Simulation summary

AlMnCr<sub>4</sub> (P4/mmm) by DFT-r2SCAN => B<sub>0</sub> 82 GPa
Al<sub>4</sub>Sr<sub>9</sub>Ba<sub>3</sub>O<sub>16</sub>F<sub>4</sub> (P422) by DFT-r2SCAN => B<sub>0</sub> 100 GPa
GaCu<sub>6</sub>Ge (P-6m2) by DFT-r2SCAN => B<sub>0</sub> 146 GPa
potassium orthogermanate (P2<sub>1</sub>/c) by DFT-r2SCAN => B<sub>0</sub> 37 GPa
AuPd<sub>2</sub>Y<sub>2</sub> (P4/mbm) by DFT-r2SCAN => B<sub>0</sub> 100 GPa
ScZr2Ni9 (P4/mmm) by DFT-r2SCAN => B<sub>0</sub> 178 GPa
CoGeTe<sub>3</sub> (R-3) by r2SCAN+rVV10 => B<sub>0</sub> 37 GPa
AlMnCa<sub>2</sub>S<sub>5</sub> (Cmc2<sub>1</sub>) by DFT-r2SCAN => B<sub>0</sub> 51 GPa
Dy2Ni3Si5 (Ibam) by DFT-r2SCAN => B<sub>0</sub> 146 GPa
Ga<sub>2</sub>Y<sub>3</sub> (I4/mcm) by DFT-r2SCAN => B<sub>0</sub> 64 GPa
BaAsF<sub>7</sub> (P-1) by DFT-r2SCAN => B<sub>0</sub> 31 GPa
IrNiSr (Imma) by DFT-r2SCAN => B<sub>0</sub> 120 GPa